DFT results

Cr3 Pt5 in Cmmm, no. 65 by r2SCAN → shear modulus 111 GPa, Young's modulus E 283 GPa
rhombohedral Bi in R-3m, (0001) surface by r2SCAN+rVV10 → surface energy γ 0.31 J m⁻² [observed: Bi (phase not stated): mean surface energy = 0.55 J/m² (523 K)]